| formula | symmetry | case | theory | remark | result | observed |
|---|---|---|---|---|---|---|
| ScTl₂InBr₆ | No. 146 | neutral Tl vacancy (VTl) (site 2 of 2), 30-atom supercell, elemental reference states | DFT-PBEsol | - | defect formation enthalpy ΔHf 1.58 eV | - |
| Sn6Sb2TeSe3 | P-1 | neutral Sn vacancy (next to 3 Sb and 3 Se), 36-atom cell | hybrid DFT (HSE06) | doubtful: the cells may differ in a second way, such as a distortion that only some of them made, so their differences needn't come from the stated change | DOS within ~0.4 eV of EF 0.361 states/eV per atom | - |
| TaNb₂VN₄ | No. 187 | - | MS-PBEl | doubtful: the average over energy may be far from the value at the Fermi level itself, and can even change the other way | DOS within ~0.4 eV of EF 0.151 states/eV per atom | - |
| Ba₃SiO | No. 140 | - | DFT-PBEsol | - | formation enthalpy -1.26 eV per atom | - |
| Sc₂TeSe | No. 166 | (101̄0) surface plane, 11.4 Å thick film | DFT (r2SCAN) | - | surface energy γ 0.89 J/m2 | - |
| CaMg₂Rh | No. 63 | neutral Rh vacancy (VRh), 32-atom supercell, elemental reference states | DFT-PBEsol | - | defect formation enthalpy ΔHf 1.25 eV | - |
| HfS₃ | No. 11 | - | optB88-vdW | - | computed largest energy gap near the Fermi level 1.276 eV; computed HOMO-LUMO gap 1.276 eV | optical gap = 2.8 eV (ZrSe3 type, optical absorption) |
| RuCo₃ | No. 187 | (112̄0) surface plane, 5.1 Å thick film | PBEsol+DMFT | - | maximum long-time d-shell magnetic moment in the paramagnetic phase 1.400 μ_B; largest equal-time local magnetic moment of any d shell 1.796 μ_B; quasiparticle mass renormalization 2.951 | - |
| RhCu₅ | No. 155 | (101̄0) surface plane, 6.4 Å thick film | HSE12 | - | computed electronic band gap 0.00 eV | - |
| Ti₂TaRuAl₄ | No. 25 | Ta-site vanadium, site fraction 1/4 | hybrid DFT (HSE06) | - | DOS within ~0.4 eV of EF 0.476 states/eV per atom | - |
| Pb3HfZr2O9 | P3m1 | Sn substituting for Pb (site 3 of 3), 1 in 9 | WC | - | computed largest energy gap near the Fermi level 2.684 eV; computed HOMO-LUMO gap 2.684 eV | - |
| AgCu₂GaS₄ | No. 31 | - | DFT-PBEsol | - | formation enthalpy -0.35 eV per atom | - |
| MgHg₃SeTe₃ | No. 25 | - | DFT (r2SCAN) | - | cell volume per atom 33.3 Å³/atom | - |
| Mg₅Sc₃ | No. 139 | (100) surface plane, 10.0 Å thick film | DFT-PBEsol | - | E_vac − EF 3.62 eV | - |
| Ru3IrCu2Al6 | P4/mmm | neutral Ir vacancy, 48-atom cell | DFT (r2SCAN) | - | DOS within ~0.4 eV of EF 0.455 states/eV per atom | - |
| HfZr₂Ru₃ | No. 164 | (101̄0) surface plane, 3.9 Å thick film | hybrid DFT (HSE06) | - | computed electronic band gap 0.00 eV | - |
| CaSc2In3 | P4/mmm | - | PET-OMAD-S (machine-learned potential) | - | lowest zone-center optical phonon frequency (negative if imaginary) 72.46 cm^-1 | - |
| Sc₄Ir₂PdZn | No. 166 | - | DFT (LDA) | - | DOS within ~0.4 eV of EF 0.587 states/eV per atom | - |
| Mn6Fe6Pt2CoNi | I4mm | - | DFT-PBEsol | doubtful | net spin moment 0.71 μ_B/atom | - |
| NiTi | No. 11 | (100) surface plane, 5.6 Å thick film | PET-MAD-S 1.6 (machine-learned potential) | - | surface energy γ 2.41 J/m2 | - |
| Ti₅GeSb₂ | No. 140 | (101) surface plane, 9.2 Å thick film | BEEF-vdW | doubtful: it includes the strain energy of another functional's geometry | surface energy γ 1.50 J/m2 | - |
| MgCdZn₈Te₁₀ | No. 1 | neutral H interstitial (Hᵢ), 40-atom supercell, elemental reference states | r2SCAN+D3(BJ)-ATM | doubtful | defect formation enthalpy ΔHf 2.11 eV | - |
| CoAu₅ | No. 123 | (110) surface plane, 8.1 Å thick film | DFT-PBEsol | - | average nearest-neighbor distance 2.703 Å; slab thickness between the outermost nuclei 6.164 Å; shortest nearest-neighbor distance 2.528 Å | - |
| MoTe₂ | - | sheet | MGGAC | - | E_vac − E_CBM 4.24 eV | - |
| PdNiP | No. 129 | (100) surface plane, 7.1 Å thick film | hybrid DFT (HSE06) | - | DOS within ~0.2 eV of EF 0.321 states/eV per atom | - |
| TaPd₉In₂ | No. 139 | - | DFT (r2SCAN) | - | formation enthalpy -0.52 eV per atom | - |
| TaW₃Se₈ | No. 187 | - | rev-vdW-DF2 | - | DOS within ~0.4 eV of EF 0.233 states/eV per atom | - |
| Rh₆Al₂B | No. 225 | (111) surface plane, 9.0 Å thick film | r2SCAN+SOC | - | surface energy γ 1.98 J/m2 | - |
| Sc₂ZrAl₆ | No. 191 | - | HISS | - | DOS within ~0.4 eV of EF 0.283 states/eV per atom | - |
| Eu2H3Br | P-3m1 | - | DFT-PBEsol | - | highest spin magnetic moment among all atomic sites 6.621 μ_B | - |
| Mg₁₂PtIn₃ | No. 123 | In-site Sn (SnIn) (site 2 of 2), site fraction 1/6 | DFT-PBEsol | - | energy of substitution -0.26 eV | - |
| LaY₂Cu | No. 123 | - | MACE-MPA-0 (machine-learned potential) | - | formation enthalpy -0.09 eV per atom | - |